Simulation summary

According to r²SCAN, a neutral Co-on-Si antisite (6-fold site) in Hf3Co4Si4 (Immm) (33-atom cell) has a density of states within about 0.4 eV of the Fermi energy of 0.691 states/eV per atom.
According to MVS, trigonal RhBa2 (P-3m1) has a density of states within about 0.4 eV of the Fermi energy of 0.673 states/eV per atom.
At the r²SCAN level, the neutral V_{Au} defect (11-fold site) in hexagonal Cu2Au7 (P-62m) (supercell size: 27 atoms) (remark: doubtful) shows a density of states within about 0.4 eV of the Fermi energy of 0.307 states/eV per atom.
According to r²SCAN, the neutral v_{V} defect (6-fold site) in hexagonal V3C2Si (P6_3/mmc) (supercell size: 48 atoms) has a density of states within about 0.4 eV of the Fermi energy of 0.614 states/eV per atom.
At the r²SCAN level, the neutral V_{O} defect (next to 2 Cr and 1 Zr) in orthorhombic Cr2TaZrO8 (Cmmm) (supercell size: 24 atoms) shows a density of states within about 0.4 eV of the Fermi energy of 0.012 states/eV per atom, a net spin magnetisation per cell of 12 μ_B and a maximum site-projected spin moment of 2.512 μ_B.
At the r2SCAN-L level, trigonal Cr2Hf4CN5 (P-3m1) shows a density of states within about 0.4 eV of the Fermi energy of 0.249 states/eV per atom, a spin polarisation in the vicinity of the Fermi level of -24.15 % and a maximum site-projected spin moment of 2.347 μ_B.
According to r²SCAN, cubic Mo9Ta3W4 (Pm-3m) has a density of states within about 0.4 eV of the Fermi energy of 0.423 states/eV per atom and an alloy formation enthalpy from the Fm-3m parent compounds WMo3 and WTa3 of -101.1 meV/atom.
At the r2SCAN+SOC level, monoclinic Sn3Ge13 (Cm) shows a density of states within about 0.4 eV of the Fermi energy of 0.098 states/eV per atom.
At the DFT-LDA level, ZrAu6Ag (C2/m) shows a density of states within about 0.4 eV of the Fermi energy of 0.395 states/eV per atom.
At the r²SCAN level, the O_{N} defect (site 4 of 5) in triclinic Hf8CN5 (P1) (1 out of 10) shows a density of states within about 0.4 eV of the Fermi energy of 0.434 states/eV per atom.
According to r²SCAN, the Cu_{Zn} defect in cubic Sn2Zn (Fm-3m) (1 out of 8) (remark: doubtful) has a density of states within about 0.4 eV of the Fermi energy of 0.301 states/eV per atom.
According to HSE, the Cd_{Zn} defect (5-fold site) in orthorhombic Zn2Rh2Sr (Fmmm) (1 out of 12) has a density of states within about 0.4 eV of the Fermi energy of 0.327 states/eV per atom.